First-principles data

At the r²SCAN level, a neutral Pd vacancy (8-fold site) in lanthanum palladium aluminum silicide LaPd2Al4Si (P4/nmm, tetragonal) (periodic cell with 32 atoms) shows a near-Fermi-level density of states (DOS, window half-width ≈ 0.4 eV) of 0.349 states/eV per atom.